| formula | symmetry | system | functional | remark | result | experiment |
|---|---|---|---|---|---|---|
| HfTiHg | #129 | - | HSE06 | - | formation energy per atom -0.02 eV per atom | - |
| NaAlS2 | #119 | - | LDA | - | calculated lowest direct bandgap 2.620 eV | - |
| TaP2 | P-1 | - | PBEsol | - | K0 177 GPa | - |
| NbIrPb | F-43m | - | optB88-vdW | without LO-TO splitting | highest phonon wavenumber at q = 0 (without LO–TO splitting) 167 cm^-1 | - |
| MoSi2-type Au2Al | - | (001) in-plane biaxial strain of +1% | HSE06 | - | near-Fermi-level density of states (DOS, window half-width ≈ 0.2 eV) 0.216 states/eV per atom; average band velocity magnitude at EF 12.87 10⁵ m/s; elastic strain energy 1.824 meV per atom; average of the two in-plane principal stresses (tension taken as positive) 1.641 GPa | - |
| rutile SnO2 | - | uniaxial [001] strain of -3%, laterally clamped | PBEsol | without LO-TO splitting | highest phonon wavenumber at q = 0 (without LO–TO splitting) 769 cm^-1 | unstrained SnO2 (rutile, P42/mnm): highest zone-centre phonon 777 cm⁻¹ (single crystal, B2g mode) |
| CdAs2 | #98 | (110) in-plane biaxial strain of -4.5% | PBEsol | - | atomic volume 23.2 A^3/atom | - |
| HfTiCu | #107 | - | WC | - | formation energy per atom -0.12 eV per atom | - |
| Ta2VCN2 | #40 | - | SevenNet-l3i5 (machine-learned potential) | - | lowest zone-center optical phonon frequency (negative if imaginary) 80.20 cm^-1 | - |
| Cs2KI3 | P-3m1 | - | PET-MAD-S 1.6 (machine-learned potential) | without LO-TO splitting | highest phonon wavenumber at q = 0 (without LO–TO splitting) 111 cm^-1 | - |
| SrLaPt4 | C2/m | - | HISS | - | near-Fermi-level density of states (DOS, window half-width ≈ 0.4 eV) 0.488 states/eV per atom | - |
| CdMnSn | #129 | - | r²SCAN | not the ground state; doubtful: it includes the strain energy of another functional's geometry | formation energy per atom 0.00 eV per atom | - |
| Rh5Cd | #123 | - | HSEsol | - | near-Fermi-level density of states (DOS, window half-width ≈ 0.2 eV) 0.864 states/eV per atom | - |
| ceria (CeO2) | #225 | +1.5% [001]/[110] shear strain | HSE06 | - | calculated VBM–CBM gap 3.50 eV | unstrained CeO2 (Fm-3m): band gap 3.19 eV |
| ordered SrZn2Al0.5Ga0.5Ge | #38 | - | PBEsol | doubtful: it relaxed to a cell whose proportions differ from the given one's by over 8% | vL (polycrystal) 4.591 km/s; polycrystalline transverse sound velocity 2.757 km/s; elastic Debye temperature θD 336.3 K | - |
| AlB6N4P3 | #160 | under biaxial strain of +3% in the (0001) plane, other dimensions fixed | r²SCAN | - | calculated lowest direct bandgap 0.793 eV | - |
| ZrCu2Ga | #225 | - | HSE06 | without LO-TO splitting | highest phonon wavenumber at q = 0 (without LO–TO splitting) 215 cm^-1 | - |
| tetragonal SrZrO3 | #140 | - | DD-r2SCANH | - | calculated VBM–CBM gap 6.25 eV | - |
| YGaCO | #166 | - | r²SCAN | - | calculated VBM–CBM gap 1.14 eV | - |
| LaRuGa5 | #123 | - | PBEsol+DMFT | - | calculated VBM–CBM gap 0.00 eV | - |
| CuHg2GaSe4 | #82 | - | r2SCAN+rVV10 | - | atomic volume 25.0 A^3/atom | - |
| V4AlSnC2 | #187 | - | r²SCAN | - | formation energy per atom -0.49 eV per atom | - |
| ordered AuIn0.5Ga0.5Te2 | #1 | - | rVV10 | - | atomic volume 31.5 A^3/atom | - |
| Y2Se3 | R-3c | - | PBEsol | - | K0 64 GPa | - |
| Na6S2Se | #139 | - | HISS | - | atomic volume 24.0 A^3/atom | - |
| Ti2C | P-31m | - | PET-OMat-S (machine-learned potential) | - | atomic volume 13.1 A^3/atom | - |
| Rb2PdH2 | #139 | - | LDA | without LO-TO splitting | highest phonon wavenumber at q = 0 (without LO–TO splitting) 1745 cm^-1 | - |
| PtAs2 | C2/c | - | HSE06 | - | calculated VBM–CBM gap 1.23 eV | PtAs2 (Pa-3): band gap 0.55 eV |
| ordered Sn0.5Si2.5P4 | #6 | - | PET-MAD-S 1.6 (machine-learned potential) | doubtful: the cells may differ in a second way, such as a distortion that only some of them made, so their differences needn't come from the stated change | formation energy per atom -0.08 eV per atom | - |
| Be5Ti | #191 | at the lattice parameters of Be5Zr | MS2 | - | near-Fermi-level density of states (DOS, window half-width ≈ 0.2 eV) 0.334 states/eV per atom | - |
| Sr6SnO8 | #225 | - | HSE06+BSE | - | index of refraction at 589 nm (excitons included) 1.916 | - |
| TiMo5IrAg | #25 | - | PBEsol | - | lowest zone-center optical phonon frequency (negative if imaginary) 89.33 cm^-1 | - |